Simulation summary

Task: estimate the HSE06 on r2SCAN geometries result for an O atom (bonded to 1 Ga and 3 Zn; 2.90 Å from the defect) at an O vacancy holding one H (charge +1; as H on metal; the missing O was bonded to 2 Ga and 1 Zn; nearest metals Ga at 1.8 Å, Ga at 1.9 Å, Zn at 2.6 Å, Zn at 3.0 Å and Zn at 3.2 Å) in reduced-density amorphous InGaZnO4 (ρ = 5.24 g cm⁻³) (remark: such values missed their lab check; a learned potential made the glass).
Answer: ¹⁷O quadrupolar coupling constant C_Q 2.51 MHz